Calculated properties

Ta-decorated Σ3(111)/[1-10] coherent twin GB in fcc-Ir, Ir-site substitution, solute areal density 1.3 nm⁻² | r2SCAN + Landauer transport (remark: this method missed its lab check on pure metals' clean boundaries; may not be converged) | impurity-induced excess boundary resistance (resistance × area) 0.0857 fΩ m² | specific resistance 0.184 fΩ m² | mean electron reflectance 25.8 % | conductance per area from the Landauer formula 1.404 ×10¹⁵ S/m²